Calculated properties

barium cuprate (BaCuO2) in Cmcm, no. 63 by DFT-r2SCAN → nearest neighbours (Cu–O) 1.96 Å, nearest neighbours (Ba–O) 2.74 Å
calcium-ferrite-type CaCr2O4 by r2SCAN+U and HSE06 → static dielectric constant 11
Zr2FePdSb2 (zirconium iron palladium antimonide) in I-42d, no. 122 by DFT-r2SCAN → isochoric specific heat at 298 K 0.239 J/(g K)
silver orthosilicate (Ag4SiO4) in P4_2/n, no. 86, p-type carriers by HSE06 with spin–orbit coupling → Seebeck coefficient at 300 K (doping 1e+18 per cm³) 577 μV/K, Seebeck coefficient at 300 K (doping 1e+19 per cm³) 380 μV/K, Seebeck coefficient at 300 K (doping 1e+20 per cm³) 191 μV/K, Seebeck coefficient at 300 K (doping 1e+21 per cm³) 59 μV/K